First-principles data

compound & system & functional & remark & result \\
\hline
m-HfO$_2$ & Ta–Ba complex (Ta$_{\mathrm{Hf}}$–Ba$_{\mathrm{Hf}}$), spin state with total moment 0 μB for defect charge +1 and 1 μB for defect charge 0 & HSE06 & one charge is never the lowest (negative U); from an extrapolated curve; such values missed their lab check & structural relaxation energy of the q = +1 state from the atomic positions of the q = 0 state 2.49 eV; electron–phonon coupling strength (Huang–Rhys factor) in charge state +1, from the geometry of charge state 0 52 \\
the reaction Ru(cymene)(chd)* → Ru(cyclo[CH2CHCHCHCHCH])(cymene)* + H* on Ru(10-15) precovered with 5.9 NH per nm² & 1.69 nm² cell, chd: 1,3-cyclohexadiene, cymene: p-cymene & optB88-vdW//rev-vdW-DF2 & the same calculation in rev-vdW-DF2 missed its lab check on clean surfaces' barriers; the layer rearranges into a higher form than its reference, and a lower one may exist; an adsorbate's ring lies on the surface, and has nearly left its metal; an adsorbed state may be short-lived; the search may have missed a lower arrangement of the layer & E$_a$ from the adsorbed reactant 0.27 eV \\